| Crystal | System | Theory | Remark | Result |
|---|---|---|---|---|
| hydrogen-terminated silicon (110) with one Si-H bond per top-layer atom | etch step H2O2(g) → H2O (near the surface, with no covalent bond to it) + O (on the site's own Si and its neighbour Si), with the surface's Si-Si (the named bond) parted (the first reaction of H2O2 near the Si-Si chain bond of (*Si)(*SiH)SiF2; once the site has reacted with 1 HF), A$_{cell}$ = 1.25 nm² | r²SCAN+rVV10 | not checked against measurements | initial-state adsorption energy E$_{ad}$ (negative for binding) -0.36 eV; ΔE (separated reactants → product) -5.62 eV |
| amorphous SiO$_2$ slab terminated with OH at an areal density of 4.1 nm⁻² | etch step (*O)Si(OH)3 + H2O(g) → *OH + Si(OH)4(g) (H2O breaking the last Si-O back bond; once the site has reacted with 2 H2O), at the Si atom initially coordinated to four O atoms at 1.61, 1.61, 1.63 and 1.65 Å, breaking the 1.63 Å bond, 1.45 nm² supercell | rev-vdW-DF2//r²SCAN+rVV10 | not checked against measurements; one patch of a glass that a learned potential made; one site of one small amorphous model; the surface is metastable, as it has a lower form | initial-state adsorption energy E$_{ad}$ (negative for binding) -0.69 eV; ΣE(isolated products) − ΣE(isolated reactants) 0.88 eV; reaction energy ΔE at the most favourable site found (isolated reactants to isolated products) 0.64 eV; energy of the adsorbed products relative to the separated reactants -0.47 eV |